DFT results

When calcium monoaluminate in No. 11 is calculated with optB86b-vdW, the formation energy from the elements is -3.3 eV/atom. Experimentally, CaAl2O4 (P21/c) has a formation enthalpy of -560 kcal/mol (298 K). When diphosphorus triselenide in No. 164 (with the lattice vectors of As2Se3) is calculated with HSE06+D3(BJ), the calculated band gap E_g is 0.4 eV.